Calculated properties

Na5Cl4Br (space group C2/m), (110) surface, 7.6 Å film / HISS / ionization potential: 7.83 eV
PdPtGe (space group P63mc), (10-10) surface, 7.1 Å film / HSE06 / calculated band gap: 0.00 eV
Sc2TaNbPd12 (space group I4/mmm) / MS1 / density of states within about 0.4 eV of the Fermi level: 0.399 states/eV per atom
NbCrNi14 (space group P4/mmm), silver at the nickel position (site 1 of 5), 1 in 28 / r2SCAN / density of states within about 0.4 eV of the Fermi level: 1.032 states/eV per atom / spin polarisation near the Fermi level: -37.42 % / net spin moment of the cell: 13.76 μB / largest spin moment on one atom: 2.349 μB
WP2 (space group C2/m), sulfur at the phosphorus position (8-fold site), 1 in 24 / SOGGA / density of states within about 0.4 eV of the Fermi level: 0.326 states/eV per atom
Mo2AsP2 (space group Cm) / PBEsol / volume: 15.6 Å³ per atom
Pu2Rh2In (space group P4/mbm), (100) surface plane, 3.7 Å film / LDA / calculated band gap: 0.00 eV
LaPdCuSn2 (space group P21/m), (010) surface, 13.4 Å film / AM05 / density of states within about 0.2 eV of the Fermi level: 0.578 states/eV per atom
HfSn4S2Se8 (space group P3m1), phosphorus at the sulfur position (site 2 of 2), 12.5% P / PBEsol / calculated gap between filled and empty levels: 0.000 eV
Pb4SnS2Se3 (space group Cm), (010) surface, 6.4 Å film / r2SCAN / surface energy: 0.44 J/m²
BaCu4As2 (space group R-3m), sulfur at the arsenic position, 1 in 8 / r2SCAN / density of states within about 0.4 eV of the Fermi level: 0.242 states/eV per atom
Li2RaSnSe4 (space group I-42m), (100) surface, 3.6 Å film / PBEsol / ionization potential: 5.74 eV
K2CdSiTe4 (space group I-42m) / PBEsol (remark: without LO-TO splitting) / highest zone-center phonon frequency: 337 cm⁻¹
LaPdZn2Si (space group Imm2), (100) surface plane, 8.5 Å film / MGGAC / work function: 3.35 eV
Mg3Cd4Se2Te5 (space group P1), gallium at the cadmium position (site 1 of 4), 1 in 8 / HSE06 / calculated widest gap near the Fermi level: 1.572 eV / calculated gap between filled and empty levels: 0.000 eV
Mn3N2, slab cut parallel to the (101) plane, about 11 Å thick / vdW-DF-C09 (remark: not the ground state) / calculated band gap: 0.00 eV